Simulation summary

According to HSE, an Ag-for-Cu substitution in SrCu2O3 [Cmmm] (1/12 substitution) has an energy of substitution of 1.4 eV.
According to mBEEF, an In-for-Y substitution in Y2BiO2 [I4/mmm] (1/10 substitution) (remark: doubtful: it includes the strain energy of another functional's geometry) has an energy of substitution of 5.3 eV.
At the GGA-PBEsol level, a P-for-F substitution in Sr5Pb3F [Fmmm] (1/4 substitution) (remark: doubtful: a label or description may not fit the structure that was computed) shows an energy of substitution of 5.0 eV.
According to vdW-DF2, a Ni-for-Co substitution in Fe2CoPd9 [P4/mmm] (1/4 substitution) (remark: doubtful: it includes the strain energy of another functional's geometry) has an energy of substitution of -0.1 eV.
At the r²SCAN level, P substituting for S (site 3 of 3) in ZrSn2S3Se3 [P3m1] (1 in 12) (remark: doubtful: it includes the strain energy of another functional's geometry) shows an energy of substitution of 2.1 eV.
At the HSE level, an Ag-for-Pt substitution in PtCoO2 [R-3m] (1/7 substitution) (remark: doubtful: it includes the strain energy of another functional's geometry) shows an energy of substitution of 1.2 eV.
At the HSE level, a Mn-for-Sn substitution in La5Sn3O [P63/mcm] (1/12 substitution) (remark: doubtful) shows an energy of substitution of 2.8 eV.
According to MACE-MPA-0 (machine-learned potential), a Se-for-O substitution in tetragonal GeO2 (1/32 substitution) (remark: doubtful) has an energy of substitution of 6.0 eV.
According to PET-MAD-S 1.6 (machine-learned potential), a Zr-for-Ti substitution in MgTi2Nb [P4/mmm] (1/16 substitution) (remark: doubtful: it relaxed to a cell whose proportions differ from the given one's by over 8%) has an energy of substitution of 0.0 eV.
According to r2SCAN+D3(BJ), an In-for-Ga substitution (site 4 of 4) in Ga4Al2P3Sb3 [P3m1] (1/12 substitution) has an energy of substitution of -0.1 eV.
At the PET-OMat-S (machine-learned potential) level, a Cd-for-Ag substitution in Ag3Sn [Pm-3m] (1/24 substitution) shows an energy of substitution of 0.1 eV.
At the MACE-MPA-0 (machine-learned potential) level, a La-for-Mo substitution in A15 Mo3Ir (1/24 substitution) shows an energy of substitution of 2.3 eV.
At the HSE level, a B-for-P substitution (site 1 of 2) in La5P4S [C2/m] (1/12 substitution) shows an energy of substitution of 4.7 eV.
According to HSE, a Mo-for-Cu substitution in chalcopyrite CuGaTe2 (1/16 substitution) (remark: doubtful: it includes the strain energy of another functional's geometry) has an energy of substitution of 3.8 eV.
According to rMS-RPBEl, a Sr-for-vanadium substitution in ilmenite-type CuVO3 [R-3] (1/8 substitution) (remark: doubtful: it includes the strain energy of another functional's geometry) has an energy of substitution of 1.6 eV.
According to PET-OMat-S (machine-learned potential), a Hf-for-Cu substitution in chalcopyrite CuGaSe2 (1/8 substitution) has an energy of substitution of 1.1 eV.